Simulation summary

compound  system  method  remark  intrinsic-atomic-orbital (IAO) charge of Ge (ground state) [e]
GeO2/Ge(001) interface  Ge atom (bonded to 3 O at 1.80 to 1.85 Å; 3.1 Å from the defect's centre; 5.0 Å into the amorphous GeO2 from the other interface) at interstitial H (charge 0; spin moment 1 μB; 3.7 Å into the amorphous GeO2 from the interface) in a stack  DFT-HSE06  one small model of the interface; the H stays a proton, with its electrons on the stack's own atoms  1.26